First-principles data

Compound & Symmetry & Functional & Reciprocal of the direction-averaged inverse hole effective mass [mₑ] \\
\hline
tetragonal Ca$_2$SrSn$_2$O$_7$ & I4/mmm & BEEF-vdW & 1.282 \\